formula & case & method & remark & result \\
\hline
gas-phase silylation reaction TiF4 + Si2Cl6 → Ti(SiCl3)F3 + SiCl3F & - & transition-state theory with Eckart tunneling on ωB97M-V//ωB97X-D3(BJ) & not checked against measurements; a far lower saddle may exist; another path may be far faster & log10 of the reaction probability per collision (100 °C, high-pressure limit) -32.5; log10 of the reaction probability per collision (200 °C, high-pressure limit) -26.8; log10 of the reaction probability per collision (300 °C, high-pressure limit) -23.0; log10 of the reaction probability per collision (400 °C, high-pressure limit) -20.4 \\
amorphous Al2O3 surface with an OH density of 7.2 nm⁻² & reaction O-H* + MoOCl4 → O-MoOCl3* + HCl at a full inhibitor layer of bis(dimethylamino)dimethylsilane (bound by SiMe2(NMe2)2 + H* → SiC4H12N* + C2H7N; 1.8 per nm²), less one molecule per cell,, in-plane cell area 1.11 nm², pressure of the gas 10 Pa & transition-state theory on rev-vdW-DF2//r²SCAN+rVV10 & not checked against measurements; one patch of a glass that a learned potential made; the slab has a lower form; with estimated vibrations & log10 of the reaction probability per collision (400 °C) 0.0 \\
TiN(100) (clean surface) & reaction [C6H6N]* + Ru(EtCp)2 → EtCp* + [C6H6N]Ru(EtCp)* (Ru(EtCp)2 = bis(ethylcyclopentadienyl)ruthenium) at a full inhibitor layer of aniline (bound by aniline → C6H6N* + ½ H2; 4.5 per nm²), less one molecule per cell,, in-plane cell area 1.78 nm², pressure of the gas 10 Pa & transition-state theory on rev-vdW-DF2//r²SCAN+rVV10 & not checked against measurements; a lower path may exist; from a constrained structure, not a true saddle; with estimated vibrations & log10 of the reaction probability per collision (250 °C) -47.5 \\
amorphous RuO2 film on Ru(0001) bearing 3.8 OH/nm² (model of the native oxide on Ru) & reaction [C4H9S]* + Ru(tmm)(CO)3 → [C4H9S]Ru(tmm)(CO)2* + CO (Ru(tmm)(CO)3 = tricarbonyl(trimethylenemethane)ruthenium) at a full inhibitor layer of butanethiol (bound by BuSH + OH* → C4H9S* + H2O; 3.8 per nm²), less one molecule per cell,, in-plane cell area 1.57 nm², pressure of the gas 10 Pa & transition-state theory on r²SCAN+rVV10 & not checked against measurements; an unconfirmed saddle; its electronic state is in doubt; one patch of a glass that a learned potential made; the reference layer relaxed to a lower form; with estimated vibrations & log10 of the reaction probability per collision (250 °C) -19.6 \\
a-Si3N4 with 4.3 NH2/nm² and 4.3 NH/nm² & reaction N-H* + Hf(NMe2)4 → N-Hf(NMe2)3* + HNMe2 (Hf(NMe2)4 = tetrakis(dimethylamido)hafnium), in-plane cell area 1.16 nm², pressure of the gas 10 Pa & transition-state theory on rev-vdW-DF2//r²SCAN+rVV10 & this method missed its lab check on sticking probabilities; crowded by its periodic images; its edge-sharing tetrahedra may be unusually reactive; one patch of a glass that a learned potential made; the slab has a lower form & log10 of the reaction probability per collision (250 °C) -4.9 \\
OH-covered Cu2O(100) (5.6 bridging OH per nm²), a model for native Cu oxide & reaction Mo(C6H6)2 → Mo(C6H6)* + C6H6, in-plane cell area 1.43 nm², pressure of the gas 10 Pa & transition-state theory on HSE06-D3(BJ)//r²SCAN+rVV10 & r2SCAN+rVV10 missed its lab check on sticking probabilities; a higher saddle may lie on the way; a lower path may exist; a structure isn't fully relaxed; an unconfirmed saddle; its electronic state is in doubt; with estimated vibrations & log10 of the reaction probability per collision (250 °C) -11.1 \\
homogeneous gas reaction in which RhH(CO)3 oxidatively adds H2O to afford RhH2(OH)(CO)3 & - & transition-state theory with Eckart tunneling on ωB97M-V//ωB97X-D3(BJ) & this method missed its lab check on rates; may be far slower at low pressure & log10 of the reaction probability per collision (100 °C, high-pressure limit) -25.9; log10 of the reaction probability per collision (200 °C, high-pressure limit) -21.4; log10 of the reaction probability per collision (300 °C, high-pressure limit) -18.3; log10 of the reaction probability per collision (400 °C, high-pressure limit) -16.2 \\
homogeneous gas reaction in which PtCl2(CO)2 and Zn(C2H5)2 swap ligands to yield Pt(C2H5)Cl(CO)2 and Zn(C2H5)Cl & - & transition-state theory with Eckart tunneling on ωB97M-V//ωB97X-D3(BJ) & not checked against measurements & log10 of the reaction probability per collision (100 °C, high-pressure limit) -9.6; log10 of the reaction probability per collision (200 °C, high-pressure limit) -9.0; log10 of the reaction probability per collision (300 °C, high-pressure limit) -8.5; log10 of the reaction probability per collision (400 °C, high-pressure limit) -8.2 \\
(2×2)-O/Ru(0001) with 1/4 ML of O at hcp sites & reaction MoO2Cl2 → MoO2Cl* + Cl*, in-plane cell area 1.01 nm², pressure of the gas 10 Pa & transition-state theory on r²SCAN+rVV10 & this method missed its lab check on sticking probabilities; an upper limit; no saddle was found & log10 of the reaction probability per collision (250 °C) 0.0 \\
gas-phase reaction Pt(CH2CHCH2)2 + CH3OH → Pt(CH2CHCH2)(CH3O) + CH3CHCH2 & - & transition-state theory with Eckart tunneling on ωB97M-V//ωB97X-D3(BJ) & this method missed its lab check on rates & log10 of the reaction probability per collision (100 °C, high-pressure limit) -13.9; log10 of the reaction probability per collision (200 °C, high-pressure limit) -12.0; log10 of the reaction probability per collision (300 °C, high-pressure limit) -10.8; log10 of the reaction probability per collision (400 °C, high-pressure limit) -9.9 \\
gas-phase silylation reaction AlH(CH3)2 + Si2H6 → AlH(SiH3)(CH3) + SiH3CH3 & - & transition-state theory with Eckart tunneling on ωB97M-V//ωB97X-D3(BJ) & not checked against measurements & log10 of the reaction probability per collision (100 °C, high-pressure limit) -24.8; log10 of the reaction probability per collision (200 °C, high-pressure limit) -20.8; log10 of the reaction probability per collision (300 °C, high-pressure limit) -18.2; log10 of the reaction probability per collision (400 °C, high-pressure limit) -16.3 \\
amorphous TiO2 surface with an OH density of 4.1 nm⁻² & reaction Ru(tmm)(CO)3 → Ru(tmm)(CO)2* + CO (Ru(tmm)(CO)3 = tricarbonyl(trimethylenemethane)ruthenium) at a full inhibitor layer of 3-hexyne (bound by hexyne + H* → C6H11*; 2.7 per nm²), in-plane cell area 1.46 nm², pressure of the gas 10 Pa & transition-state theory on HSE06-D3(BJ)//r²SCAN+rVV10 & not checked against measurements; no saddle was found; one patch of a glass that a learned potential made; the products lie above the transition state; with estimated vibrations & log10 of the reaction probability per collision (250 °C) -22.7 \\
gas-phase silylation Pt(CH3)2(cod) + SiH4 → Pt(SiH3)(CH3)(cod) + CH4 & cod: 1,5-cyclooctadiene & transition-state theory with Eckart tunneling on ωB97M-V//ωB97X-D3(BJ) & not checked against measurements & log10 of the reaction probability per collision (100 °C, high-pressure limit) -14.6; log10 of the reaction probability per collision (200 °C, high-pressure limit) -12.6; log10 of the reaction probability per collision (300 °C, high-pressure limit) -11.2; log10 of the reaction probability per collision (400 °C, high-pressure limit) -10.2 \\
gas-phase reaction Ru(chd)(CO)2 + Si(CH3)(OSiH3)3 → Ru(Si(OSiH3)3)(CH3)(chd)(CO)2 & second reactant: a molecular model of a methyl; surface modeled: a low-k organosilicate; chd: 1,3-cyclohexadiene & transition-state theory with Eckart tunneling on ωB97M-V//ωB97X-D3(BJ) & not checked against measurements & log10 of the reaction probability per collision (100 °C, high-pressure limit) -12.3; log10 of the reaction probability per collision (200 °C, high-pressure limit) -11.4; log10 of the reaction probability per collision (300 °C, high-pressure limit) -10.7; log10 of the reaction probability per collision (400 °C, high-pressure limit) -10.3 \\
hydroxylated m-ZrO2(-111) with 4.5 bridging OH/nm² & reaction O-H* + MoCl5 → O-MoCl4* + HCl at a full inhibitor layer of acetylacetone (enol) (bound by Hacac + OH* → C5H7O2* + H2O; 3.0 per nm²), in-plane cell area 1.33 nm², pressure of the gas 10 Pa & transition-state theory on HSE06-D3(BJ)//r²SCAN+rVV10 & not checked against measurements; an unconfirmed saddle; with estimated vibrations & log10 of the reaction probability per collision (400 °C) -12.9 \\
the gas-phase oxygen transfer CrO2Cl2 + CO → CrOCl2 + CO2 & - & transition-state theory with Eckart tunneling on ωB97M-V//ωB97X-D3(BJ) & this method missed its lab check on rates; spin-contaminated; needs a change of spin, so may be far slower & log10 of the reaction probability per collision (100 °C, singlet path, high-pressure limit) -15.2; log10 of the reaction probability per collision (200 °C, singlet path, high-pressure limit) -12.7; log10 of the reaction probability per collision (300 °C, singlet path, high-pressure limit) -11.1; log10 of the reaction probability per collision (400 °C, singlet path, high-pressure limit) -9.9 \\